{"compound": "orthorhombic VK2Br2F4", "space_group": "Fmmm", "method": "hybrid DFT (HSE06)", "computed direct gap Eg^dir [eV]": 2.90}
{"compound": "triclinic C6H22Cl4N2Sn", "space_group": "P-1", "method": "hybrid DFT (HSE06)", "computed direct gap Eg^dir [eV]": 5.69, "computed band-gap energy (incl. SOC) [eV]": 5.69, "computed lowest direct bandgap including spin-orbit interaction [eV]": 5.69}
{"compound": "monoclinic W2PrRbO8", "space_group": "C2/c", "method": "hybrid DFT (HSE06)", "remark": "4f levels left out", "computed direct gap Eg^dir [eV]": 5.33, "computed band-gap energy (incl. SOC) [eV]": 5.27, "computed lowest direct bandgap including spin-orbit interaction [eV]": 5.28}
{"compound": "triclinic AgSiF6", "space_group": "P-1", "method": "DFT (r2SCAN)", "computed direct gap Eg^dir [eV]": 1.09}